{"compound": "Ni3PdSb3", "space_group": "P-3m1", "method": "r²SCAN+rVV10", "enthalpy of formation [eV atom⁻¹]": -0.23}
{"compound": "C₂PtS₂Sr₅", "space_group": "P3m1", "method": "DFT-r2SCAN", "enthalpy of formation [eV atom⁻¹]": -1.20}
{"compound": "CuIrO₃", "space_group": "P2/m", "method": "DFT-r2SCAN", "enthalpy of formation [eV atom⁻¹]": -0.82}
{"compound": "δ′-niobium nitride", "method": "DFT-r2SCAN", "enthalpy of formation [eV atom⁻¹]": -1.31, "lab value": "NbN (hexagonal): formation enthalpy -56.8 kcal/mol"}